Relaxed structures from a DFT study of interstitial O near the interface of SiO2 on the polar faces of 4H-SiC

They can include metastable forms and reference structures, such as a clean host or a free molecule. Learned potentials proposed many of the starting structures, and made any amorphous part.

A periodic cell (C91H8O64Si120, charge -1, net moment 1 μB), relaxed in r2SCAN:
283
Lattice="11.0972 0 0 -0.4268 11.089 0 -0.8096 0.6209 25.9901" pbc="T T T"
C 4.059 4.634 0.496
C 4.929 1.633 0.637
C 3.169 7.625 0.621
C 7.958 1.04 0.725
C 1.883 2.381 0.749
C 0.969 5.3 0.719
C 6.155 6.862 0.691
C 8.272 9.026 0.692
C 2.315 10.558 0.749
C 10.848 0.109 0.754
C 10.01 3.05 0.775
C 7.03 3.888 0.767
C 9.18 6.065 0.806
C 0.18 8.287 0.793
C 5.301 9.815 0.772
Si 3.623 2.897 1.227
Si 2.752 5.852 1.164
Si 6.593 2.173 1.34
Si 5.736 5.128 1.287
Si 7.851 7.32 1.345
Si 4.876 8.084 1.326
Si 1.893 8.817 1.336
Si 7.03 10.32 1.263
Si 1.457 0.66 1.371
Si 0.603 3.577 1.375
Si 8.735 4.316 1.383
Si -0.228 6.583 1.427
Si 9.98 9.497 1.37
Si 4.031 11.041 1.354
Si 9.63 1.363 1.486
C 2.749 5.841 3.115
C 1.466 0.667 3.249
C 6.592 2.149 3.225
C 3.618 2.897 3.152
C 5.727 5.11 3.185
C 7.874 7.318 3.225
C 4.877 8.071 3.207
C 1.903 8.804 3.222
C 9.998 9.519 3.248
C 7.032 10.31 3.181
C 4.033 11.034 3.23
C 9.6 1.386 3.319
C 0.616 3.607 3.251
C 8.734 4.354 3.253
C -0.224 6.57 3.278
Si 5.308 3.385 3.836
Si 2.339 4.124 3.814
Si 7.437 5.593 3.849
Si 4.447 6.34 3.818
Si 1.495 7.07 3.845
Si 6.59 8.57 3.832
Si 6.169 0.427 3.855
Si 3.183 1.176 3.85
Si 0.208 1.893 3.914
Si 8.297 2.631 3.884
Si 10.444 4.842 3.886
Si 9.58 7.803 3.883
Si 3.605 9.305 3.859
Si 0.616 10.025 3.874
Si 8.725 10.749 3.893
C 6.169 0.415 5.745
C 3.183 1.171 5.749
C 5.312 3.379 5.733
C 2.342 4.123 5.722
C 7.442 5.595 5.736
C 4.453 6.342 5.718
C 1.492 7.072 5.737
C 6.59 8.564 5.727
C 3.607 9.302 5.75
C 0.2 1.895 5.785
C 8.297 2.631 5.761
C 10.442 4.848 5.761
C 9.584 7.807 5.761
C 0.619 10.029 5.764
C 8.724 10.754 5.77
Si 1.481 0.667 6.401
Si 9.578 1.395 6.386
Si 6.586 2.136 6.376
Si 3.612 2.891 6.383
Si 0.639 3.627 6.378
Si 8.728 4.362 6.372
Si 5.729 5.11 6.358
Si 2.761 5.842 6.377
Si -0.218 6.578 6.372
Si 7.865 7.327 6.362
Si 4.885 8.066 6.371
Si 1.906 8.798 6.386
Si 10.009 9.531 6.4
Si 7.016 10.276 6.395
Si 4.036 11.024 6.389
C 8.732 4.361 8.243
C 5.728 5.112 8.234
C -0.214 6.583 8.243
C 7.864 7.335 8.231
C 1.48 0.67 8.284
C 9.577 1.393 8.253
C 6.583 2.127 8.253
C 3.613 2.886 8.275
C 0.644 3.627 8.251
C 2.758 5.84 8.267
C 4.888 8.064 8.261
C 1.905 8.799 8.267
C 10.01 9.536 8.28
C 7.016 10.28 8.281
C 4.035 11.021 8.279
Si 6.994 3.859 8.837
Si 9.159 6.12 8.838
Si 7.875 0.916 8.922
Si 4.883 1.653 8.94
Si 1.91 2.401 8.925
Si 10.038 3.109 8.853
Si 4.035 4.609 8.916
Si 1.052 5.346 8.909
Si 6.171 6.831 8.891
Si 3.183 7.566 8.911
Si 0.2 8.303 8.908
Si 8.295 9.045 8.916
Si 5.312 9.788 8.927
Si 2.332 10.521 8.92
Si -0.663 11.268 8.911
C 10.049 3.099 10.71
C 6.987 3.851 10.681
C 9.155 6.13 10.685
C 7.88 0.919 10.827
C 1.908 2.409 10.826
C 4.04 4.609 10.817
C 1.05 5.341 10.809
C 6.174 6.828 10.779
C 3.181 7.565 10.801
C 0.198 8.298 10.79
C 8.295 9.044 10.807
C 5.315 9.79 10.825
C 2.327 10.522 10.801
C -0.667 11.277 10.795
C 4.881 1.652 10.855
Si 8.731 4.362 11.111
Si 1.474 0.672 11.417
Si 6.608 2.166 11.448
Si 5.774 5.093 11.396
Si -0.257 6.563 11.4
Si 7.872 7.31 11.446
Si 4.898 8.059 11.43
Si 10.015 9.543 11.402
Si 9.588 1.427 11.46
Si 3.604 2.899 11.501
Si 0.604 3.623 11.458
Si 2.762 5.842 11.453
Si 1.903 8.799 11.453
Si 7.027 10.274 11.478
Si 4.019 10.999 11.493
C 8.736 4.347 12.834
C 1.476 0.676 13.27
C 5.82 5.062 13.273
C 2.769 5.834 13.348
C -0.28 6.529 13.285
C 4.83 7.942 13.283
C 1.894 8.799 13.32
C 10.021 9.563 13.256
C 9.593 1.46 13.431
C 6.626 2.179 13.361
C 0.563 3.624 13.407
C 7.881 7.292 13.363
C 7.048 10.296 13.362
C 4.014 10.994 13.382
C 3.582 2.916 13.46
Si 7.637 5.45 13.821
Si 8.354 2.88 13.879
Si 10.197 4.798 13.851
Si 4.536 6.256 13.911
Si 1.428 7.075 13.902
Si 9.619 7.818 13.861
Si 0.628 10.032 13.894
Si 8.752 10.784 13.939
Si 6.162 0.429 13.963
Si 3.17 1.136 13.955
Si 0.231 1.876 13.998
Si 5.354 3.398 13.956
Si 2.244 4.184 14.038
Si 6.618 8.614 14.197
Si 3.649 9.2 14.171
O 5.209 9.172 14.974
C 8.723 4.398 15.155
H 1.257 7.038 15.346
O 9.805 7.991 15.487
O 0.616 10.245 15.538
O 6.049 0.645 15.565
O 2.964 1.015 15.593
O 5.509 3.616 15.593
O 4.759 6.145 15.552
O 8.852 10.556 15.578
O 0.447 1.692 15.667
O 2.005 4.453 15.664
O 7.316 8.471 15.727
O 2.958 8.879 15.697
Si 1.533 0.55 16.223
H 8.709 4.432 16.242
Si 8.757 9.034 16.174
Si 5.169 4.898 16.517
Si 6.211 0.847 17.131
H 10.398 1.775 17.076
Si 2.387 5.087 17.112
O 2.408 6.694 17.191
Si 2.973 8.221 17.16
O 7.447 1.863 17.353
O 3.876 4.535 17.426
O 6.263 5.266 17.649
O 4.882 1.542 17.769
O 4.485 8.243 17.751
O 9.019 9.015 17.753
O 6.057 10.478 17.794
O 1.247 11.483 17.828
O 10.028 1.58 17.951
O 1.999 9.025 18.188
O 1.478 4.505 18.324
Si 8.624 2.202 18.398
Si 5.583 9.116 18.535
O 8.747 3.822 18.554
O 8.987 6.536 18.729
O 6.835 8.149 18.882
Si 8.45 8.06 18.92
Si 1.467 10.329 18.972
Si 4.556 2.253 19.187
Si 5.874 5.081 19.248
O 2.982 2.583 19.356
O 5.454 3.541 19.496
Si 8.707 5.135 19.501
Si 1.859 3.686 19.676
H 4.839 6.011 19.693
O 0.055 10.108 19.723
O 8.188 1.483 19.788
O 4.921 9.584 19.933
O 7.222 5.295 20.127
O 0.499 3.004 20.24
O 2.54 10.675 20.166
O 5.002 1.177 20.304
O 9.007 8.654 20.313
Si 4.099 10.764 20.642
O 9.792 4.919 20.679
O 2.406 4.671 20.878
Si 10.069 9.743 20.857
Si 8.66 1.211 21.3
Si -0.539 3.643 21.321
O 9.247 11.037 21.378
O 9.485 2.533 21.764
O 1.047 6.73 21.759
O -0.254 9.051 22.106
O 7.336 0.97 22.22
Si 1.641 5.275 22.177
O 4.545 10.645 22.202
O 0.397 4.255 22.521
Si 0.182 7.658 22.765
Si 5.616 11.522 23.058
O 9.957 6.806 23.203
O 2.534 5.531 23.505
O 5.195 1.555 23.825
O 8.83 4.462 24.093
O 1.132 7.927 24.057
O 4.101 3.701 24.214
O 9.767 2.032 24.317
O 5.082 5.989 24.306
O 3.932 8.179 24.263
O 6.673 8.248 24.271
O 2.391 10.12 24.328
O 8.706 10.374 24.329
O 6.161 10.658 24.3
O -0.004 11.232 24.327
O 2.605 1.59 24.364
Si 9.588 5.879 24.466
Si 3.677 5.179 24.602
Si 4.063 2.205 24.745
Si 5.319 7.513 24.815
Si 2.439 8.564 24.764
Si 7.312 9.672 24.83
Si 1.495 11.319 24.898
Si 9.631 11.624 24.882
Si 8.796 3.123 25.039
O 7.44 2.144 25.314
O -0.096 5.665 25.278
O 8.543 6.763 25.347
H 0.991 3.013 25.644
H 6.253 4.497 25.663
H -0.648 8.862 25.688
H 4.46 10.447 25.67

A periodic cell (C91H8O64Si120, net moment 2 μB), relaxed in r2SCAN:
283
Lattice="11.0972 0 0 -0.4268 11.089 0 -0.8096 0.6209 25.9901" pbc="T T T"
C 4.055 4.632 0.496
C 4.924 1.631 0.636
C 3.167 7.622 0.622
C 7.953 1.037 0.724
C 1.879 2.378 0.747
C 0.965 5.297 0.717
C 6.152 6.859 0.692
C 8.269 9.023 0.692
C 2.311 10.555 0.747
C 10.844 0.106 0.753
C 10.006 3.047 0.773
C 7.026 3.885 0.768
C 9.176 6.062 0.806
C 0.176 8.284 0.792
C 5.298 9.812 0.771
Si 3.619 2.894 1.222
Si 2.748 5.849 1.159
Si 6.588 2.17 1.336
Si 5.732 5.126 1.284
Si 7.847 7.317 1.342
Si 4.872 8.081 1.324
Si 1.889 8.814 1.333
Si 7.027 10.317 1.258
Si 4.027 11.038 1.349
Si 1.452 0.657 1.367
Si 0.598 3.574 1.371
Si 8.73 4.312 1.38
Si -0.232 6.58 1.424
Si 9.976 9.495 1.366
Si 9.626 1.36 1.483
C 2.743 5.838 3.115
C 1.461 0.663 3.248
C 6.587 2.146 3.225
C 3.613 2.893 3.151
C 5.722 5.106 3.185
C 7.869 7.314 3.225
C 4.872 8.067 3.207
C 1.897 8.8 3.221
C 9.992 9.516 3.248
C 7.027 10.307 3.181
C 4.028 11.031 3.229
C 9.594 1.383 3.319
C 0.611 3.603 3.25
C 8.728 4.351 3.253
C -0.229 6.566 3.277
Si 3.177 1.173 3.844
Si 5.303 3.381 3.831
Si 2.333 4.119 3.808
Si 7.431 5.589 3.845
Si 4.441 6.336 3.812
Si 1.488 7.066 3.839
Si 6.585 8.566 3.826
Si 6.164 0.423 3.85
Si 0.202 1.89 3.909
Si 8.291 2.627 3.881
Si 10.438 4.838 3.881
Si 9.575 7.799 3.878
Si 3.6 9.302 3.853
Si 0.61 10.022 3.868
Si 8.719 10.746 3.888
C 6.164 0.411 5.745
C 3.177 1.166 5.748
C 5.306 3.374 5.734
C 2.335 4.116 5.72
C 7.435 5.591 5.737
C 4.446 6.337 5.717
C 1.484 7.067 5.736
C 6.584 8.561 5.727
C 3.6 9.298 5.748
C 0.193 1.89 5.785
C 8.29 2.627 5.764
C 10.436 4.844 5.761
C 9.578 7.803 5.761
C 0.611 10.026 5.762
C 8.717 10.75 5.771
Si 5.722 5.105 6.35
Si 1.475 0.663 6.394
Si 9.571 1.391 6.382
Si 6.579 2.131 6.372
Si 3.605 2.885 6.376
Si 0.632 3.621 6.371
Si 8.721 4.358 6.367
Si 2.753 5.834 6.364
Si -0.226 6.573 6.365
Si 7.859 7.324 6.355
Si 4.878 8.062 6.36
Si 1.897 8.795 6.373
Si 10.002 9.527 6.394
Si 7.01 10.272 6.389
Si 4.03 11.02 6.381
C 8.724 4.359 8.247
C 5.72 5.106 8.233
C -0.225 6.578 8.243
C 7.856 7.333 8.232
C 1.474 0.665 8.285
C 9.57 1.388 8.256
C 6.576 2.121 8.257
C 3.607 2.879 8.276
C 0.635 3.62 8.251
C 2.747 5.829 8.258
C 4.879 8.06 8.259
C 1.895 8.797 8.258
C 10.002 9.532 8.282
C 7.011 10.275 8.283
C 4.029 11.016 8.279
Si 10.029 3.106 8.85
Si 6.987 3.854 8.832
Si 9.148 6.117 8.837
Si 7.869 0.91 8.92
Si 4.876 1.646 8.937
Si 1.903 2.396 8.919
Si 4.026 4.602 8.905
Si 1.041 5.339 8.899
Si 6.164 6.824 8.876
Si 3.166 7.556 8.879
Si 0.191 8.297 8.895
Si 8.288 9.041 8.912
Si 5.308 9.786 8.917
Si 2.327 10.517 8.911
Si -0.669 11.264 8.906
C 10.037 3.099 10.714
C 6.979 3.846 10.681
C 9.137 6.132 10.694
C 7.874 0.912 10.835
C 1.9 2.404 10.827
C 4.029 4.601 10.812
C 1.033 5.334 10.805
C 6.166 6.819 10.775
C 3.155 7.548 10.763
C 0.186 8.291 10.786
C 8.29 9.042 10.818
C 5.314 9.783 10.827
C 2.325 10.515 10.802
C -0.67 11.275 10.798
C 4.875 1.641 10.865
Si 8.718 4.361 11.113
Si 1.472 0.669 11.413
Si 6.602 2.161 11.446
Si 5.761 5.085 11.385
Si 2.744 5.828 11.434
Si -0.269 6.559 11.395
Si 7.855 7.316 11.45
Si 4.864 8.046 11.364
Si 1.898 8.789 11.418
Si 10.017 9.543 11.398
Si 9.584 1.426 11.456
Si 3.596 2.892 11.498
Si 0.594 3.617 11.455
Si 7.027 10.269 11.485
Si 4.017 10.987 11.495
C 8.723 4.353 12.839
C 4.672 7.866 13.179
C 1.488 0.673 13.272
C 5.813 5.054 13.264
C 2.739 5.802 13.335
C -0.299 6.523 13.288
C 1.878 8.76 13.292
C 10.042 9.557 13.258
C 9.601 1.469 13.43
C 6.628 2.183 13.364
C 0.553 3.618 13.409
C 7.853 7.303 13.398
C 7.077 10.307 13.388
C 4.031 10.976 13.407
C 3.58 2.908 13.463
Si 7.621 5.444 13.841
Si 8.353 2.883 13.886
Si 10.186 4.791 13.859
Si 4.495 6.21 13.903
Si 1.419 7.043 13.904
Si 9.628 7.826 13.884
Si 0.65 10.048 13.908
Si 6.181 0.451 13.98
Si 3.177 1.136 13.969
Si 0.237 1.877 14.004
Si 5.346 3.392 13.962
Si 2.227 4.165 14.047
Si 8.789 10.81 13.955
Si 3.723 9.224 14.226
Si 6.74 8.671 14.288
O 5.261 9.025 14.947
C 8.713 4.394 15.165
H 1.269 7.046 15.349
O 4.752 6.139 15.534
O 9.851 8.011 15.502
O 0.644 10.244 15.547
O 6.056 0.621 15.58
O 2.975 1.017 15.604
O 5.511 3.618 15.592
O 8.936 10.597 15.591
O 0.461 1.691 15.667
O 1.994 4.463 15.665
O 2.988 8.921 15.699
O 7.4 8.558 15.8
Si 1.545 0.557 16.242
Si 8.862 9.089 16.225
H 8.699 4.423 16.252
Si 5.168 4.901 16.518
Si 6.222 0.865 17.147
H 10.409 1.808 17.093
Si 2.386 5.101 17.115
O 2.43 6.712 17.166
Si 2.994 8.239 17.172
O 7.461 1.88 17.344
O 3.873 4.539 17.416
O 6.264 5.281 17.639
O 4.511 8.266 17.74
O 4.89 1.565 17.763
O 9.111 9.046 17.797
O 6.073 10.5 17.809
O 1.25 11.488 17.84
O 10.033 1.588 17.957
O 2.01 9.04 18.181
O 1.482 4.53 18.328
Si 8.631 2.218 18.405
O 8.757 3.839 18.544
Si 5.608 9.133 18.544
O 9.011 6.552 18.723
Si 8.487 8.077 18.937
O 6.874 8.176 18.858
Si 1.475 10.333 18.991
Si 4.562 2.267 19.19
Si 5.885 5.095 19.247
O 2.989 2.602 19.35
O 5.464 3.556 19.488
Si 8.724 5.15 19.498
Si 1.865 3.703 19.682
H 4.849 6.028 19.684
O 0.067 10.106 19.739
O 8.187 1.498 19.789
O 4.936 9.584 19.938
O 7.235 5.317 20.113
O 0.505 3.016 20.236
O 2.557 10.676 20.169
O 5.012 1.182 20.293
O 9.019 8.656 20.341
Si 4.115 10.77 20.647
O 9.803 4.931 20.675
O 2.413 4.689 20.878
Si 10.079 9.753 20.88
Si 8.663 1.224 21.304
Si -0.531 3.653 21.323
O 9.253 11.052 21.376
O 9.489 2.547 21.76
O 1.045 6.742 21.761
O -0.247 9.065 22.129
O 7.341 0.981 22.223
Si 1.644 5.29 22.18
O 4.556 10.654 22.203
O 0.404 4.264 22.521
Si 0.18 7.662 22.775
Si 5.624 11.532 23.066
O 9.953 6.808 23.204
O 2.537 5.545 23.506
O 5.197 1.562 23.826
O 8.826 4.46 24.091
O 1.127 7.92 24.07
O 4.087 3.701 24.21
O 9.76 2.028 24.313
O 5.085 5.985 24.308
O 3.93 8.175 24.264
O 6.67 8.248 24.27
O 2.388 10.115 24.326
O 8.707 10.368 24.328
O 6.164 10.662 24.304
O -0.006 11.231 24.325
O 2.604 1.585 24.361
Si 9.582 5.878 24.465
Si 3.677 5.181 24.601
Si 4.058 2.206 24.742
Si 5.318 7.511 24.814
Si 2.438 8.561 24.765
Si 7.312 9.669 24.829
Si 1.493 11.315 24.894
Si 9.627 11.621 24.879
Si 8.791 3.12 25.035
O 7.435 2.142 25.315
O -0.102 5.66 25.278
O 8.537 6.761 25.347
H 0.987 3.01 25.642
H 6.249 4.494 25.663
H -0.653 8.858 25.687
H 4.456 10.443 25.669

A periodic cell (C91H8O64Si120), relaxed in r2SCAN:
283
Lattice="11.0972 0 0 -0.4268 11.089 0 -0.8096 0.6209 25.9901" pbc="T T T"
C 4.059 4.626 0.501
C 4.931 1.624 0.639
C 3.17 7.617 0.629
C 7.957 1.033 0.731
C 0.969 5.292 0.723
C 6.155 6.854 0.699
C 8.273 9.018 0.698
C 10.848 0.102 0.758
C 1.883 2.372 0.753
C 10.009 3.042 0.779
C 7.029 3.88 0.774
C 9.18 6.057 0.811
C 0.18 8.28 0.799
C 5.301 9.806 0.778
C 2.315 10.55 0.753
Si 3.623 2.888 1.227
Si 2.751 5.844 1.166
Si 6.592 2.165 1.344
Si 5.735 5.12 1.291
Si 7.85 7.312 1.349
Si 4.876 8.076 1.332
Si 1.893 8.809 1.339
Si 7.03 10.312 1.265
Si 1.456 0.651 1.373
Si 0.602 3.569 1.377
Si 8.733 4.308 1.385
Si -0.229 6.576 1.43
Si 9.98 9.49 1.372
Si 4.031 11.033 1.356
Si 9.63 1.355 1.488
C 2.746 5.832 3.122
C 6.589 2.14 3.232
C 3.616 2.887 3.158
C 5.724 5.101 3.193
C 7.871 7.309 3.232
C 4.874 8.062 3.215
C 1.901 8.795 3.229
C 7.029 10.301 3.188
C 4.031 11.025 3.236
C 1.464 0.657 3.254
C 9.596 1.377 3.324
C 0.614 3.598 3.256
C 8.73 4.346 3.259
C -0.227 6.561 3.284
C 9.995 9.511 3.254
Si 5.305 3.376 3.84
Si 2.336 4.114 3.816
Si 4.444 6.331 3.822
Si 1.492 7.061 3.847
Si 6.587 8.561 3.835
Si 6.166 0.418 3.858
Si 3.181 1.167 3.852
Si 0.205 1.884 3.914
Si 8.293 2.622 3.886
Si 10.44 4.833 3.886
Si 7.433 5.584 3.852
Si 9.576 7.794 3.884
Si 3.602 9.296 3.863
Si 0.614 10.016 3.876
Si 8.721 10.741 3.894
C 5.308 3.37 5.743
C 2.337 4.113 5.729
C 7.436 5.586 5.744
C 4.448 6.333 5.728
C 1.486 7.061 5.744
C 6.583 8.555 5.737
C 6.164 0.406 5.753
C 3.179 1.16 5.757
C 0.194 1.884 5.789
C 8.29 2.621 5.768
C 10.436 4.838 5.765
C 9.577 7.797 5.767
C 3.602 9.292 5.76
C 0.614 10.018 5.771
C 8.717 10.745 5.776
Si 1.476 0.657 6.4
Si 9.572 1.385 6.385
Si 6.58 2.127 6.379
Si 3.607 2.881 6.384
Si 0.633 3.616 6.375
Si 8.721 4.352 6.372
Si 5.724 5.102 6.362
Si 2.756 5.832 6.378
Si -0.226 6.567 6.368
Si 7.858 7.318 6.364
Si 4.879 8.056 6.376
Si 1.9 8.787 6.386
Si 10.002 9.522 6.397
Si 7.009 10.267 6.397
Si 4.032 11.013 6.392
C 5.721 5.104 8.248
C -0.226 6.571 8.243
C 7.854 7.325 8.242
C 1.474 0.659 8.29
C 9.569 1.384 8.259
C 6.574 2.116 8.264
C 3.607 2.874 8.284
C 0.635 3.615 8.253
C 8.721 4.351 8.251
C 2.75 5.829 8.275
C 4.88 8.054 8.278
C 1.897 8.786 8.277
C 10.001 9.528 8.282
C 7.009 10.27 8.291
C 4.03 11.007 8.292
Si 6.984 3.848 8.843
Si 9.149 6.108 8.836
Si 7.868 0.906 8.923
Si 4.875 1.639 8.944
Si 1.902 2.391 8.922
Si 10.028 3.101 8.851
Si 4.027 4.597 8.916
Si 1.04 5.334 8.9
Si 6.162 6.822 8.903
Si 3.175 7.554 8.917
Si 0.186 8.29 8.896
Si 8.287 9.037 8.912
Si 5.308 9.775 8.936
Si 2.325 10.511 8.918
Si -0.67 11.26 8.907
C 10.036 3.095 10.713
C 6.972 3.837 10.694
C 9.143 6.117 10.69
C 7.874 0.91 10.837
C 1.898 2.401 10.829
C 4.03 4.596 10.822
C 1.03 5.327 10.801
C 6.167 6.824 10.81
C 3.168 7.551 10.823
C 0.173 8.284 10.781
C 8.289 9.038 10.813
C 2.318 10.508 10.809
C -0.673 11.272 10.798
C 4.87 1.634 10.874
C 5.317 9.776 10.852
Si 8.714 4.351 11.116
Si 1.467 0.667 11.414
Si 5.762 5.082 11.402
Si 2.736 5.816 11.437
Si -0.269 6.548 11.39
Si 7.879 7.306 11.435
Si 1.866 8.785 11.42
Si 10.006 9.541 11.394
Si 9.583 1.427 11.454
Si 6.597 2.149 11.457
Si 3.592 2.888 11.503
Si 0.59 3.612 11.455
Si 4.88 8.047 11.462
Si 7.034 10.269 11.483
Si 4.014 10.978 11.494
C 8.709 4.345 12.842
C 1.474 0.673 13.272
C 5.798 5.066 13.284
C 2.703 5.78 13.324
C -0.287 6.505 13.287
C 1.768 8.78 13.286
C 10.002 9.573 13.255
C 9.599 1.481 13.424
C 6.611 2.152 13.383
C 0.542 3.611 13.409
C 7.945 7.281 13.366
C 4.593 7.941 13.351
C 7.095 10.313 13.391
C 4.01 10.935 13.415
C 3.573 2.899 13.466
Si 7.62 5.438 13.844
Si 8.342 2.874 13.89
Si 10.178 4.779 13.858
Si 4.426 6.185 13.901
Si 1.4 7.032 13.893
Si 9.677 7.82 13.872
Si 0.582 10.052 13.891
Si 6.165 0.401 13.99
Si 3.166 1.125 13.971
Si 0.231 1.878 14.001
Si 5.342 3.384 13.966
Si 2.208 4.154 14.049
Si 3.403 9.191 14.031
Si 8.795 10.836 13.952
Si 7.005 8.64 14.218
O 5.453 8.373 14.45
C 8.711 4.391 15.168
H 1.288 7.07 15.343
O 4.657 6.065 15.531
O 9.855 8.025 15.497
O 0.665 10.227 15.539
O 6.052 0.479 15.598
O 2.971 1.016 15.605
O 5.512 3.577 15.598
O 3.179 8.924 15.647
O 8.992 10.64 15.592
O 0.456 1.682 15.664
O 1.977 4.466 15.668
O 7.419 8.67 15.799
Si 1.542 0.55 16.235
Si 8.91 9.136 16.233
H 8.699 4.423 16.254
Si 5.143 4.861 16.514
Si 6.23 0.826 17.149
H 10.414 1.785 17.091
Si 2.393 5.104 17.112
O 2.469 6.721 17.147
Si 3.073 8.235 17.119
O 7.466 1.854 17.311
O 3.86 4.496 17.427
O 6.248 5.271 17.617
O 4.897 1.537 17.75
O 4.579 8.246 17.712
O 9.142 9.049 17.803
O 1.239 11.486 17.836
O 6.111 10.494 17.866
O 10.031 1.565 17.952
O 2.09 9.071 18.104
O 1.489 4.551 18.337
Si 8.627 2.2 18.385
O 8.754 3.822 18.514
Si 5.642 9.111 18.563
O 9.035 6.53 18.695
Si 8.524 8.056 18.931
O 6.911 8.16 18.87
Si 1.506 10.316 18.96
Si 4.573 2.247 19.176
Si 5.891 5.076 19.228
O 3.003 2.597 19.343
O 5.487 3.53 19.468
Si 8.734 5.131 19.471
Si 1.881 3.701 19.677
H 4.851 5.998 19.679
O 0.108 10.04 19.713
O 8.18 1.494 19.775
O 4.934 9.539 19.947
O 7.246 5.309 20.084
O 0.522 3.005 20.224
O 2.572 10.659 20.152
O 5.027 1.157 20.274
O 9.063 8.611 20.34
Si 4.128 10.748 20.64
O 9.806 4.903 20.653
O 2.425 4.678 20.883
Si -0.984 9.726 20.862
Si 8.676 1.201 21.282
Si -0.521 3.633 21.309
O 9.274 11.031 21.324
O 9.508 2.518 21.746
O 1.052 6.73 21.764
O -0.225 9.061 22.131
O 7.36 0.95 22.212
Si 1.649 5.276 22.181
O 4.567 10.645 22.198
O 0.406 4.251 22.51
Si 0.191 7.653 22.779
Si 5.636 11.522 23.06
O 9.961 6.803 23.208
O 2.538 5.527 23.511
O 5.207 1.557 23.815
O 8.83 4.457 24.096
O 1.136 7.908 24.075
O 4.102 3.694 24.218
O 9.76 2.025 24.317
O 5.086 5.981 24.313
O 3.935 8.172 24.27
O 6.673 8.244 24.277
O 2.389 10.109 24.331
O 8.712 10.364 24.331
O 6.17 10.658 24.305
O -0.002 11.233 24.33
O 2.616 1.577 24.364
Si 9.587 5.874 24.47
Si 3.681 5.173 24.606
Si 4.072 2.197 24.742
Si 5.321 7.506 24.821
Si 2.443 8.555 24.773
Si 7.316 9.665 24.834
Si 1.498 11.311 24.9
Si 9.631 11.618 24.884
Si 8.793 3.117 25.041
O 7.437 2.139 25.321
O -0.098 5.655 25.284
O 8.543 6.758 25.353
H 0.991 3.004 25.648
H 6.25 4.489 25.67
H -0.649 8.854 25.694
H 4.46 10.436 25.675
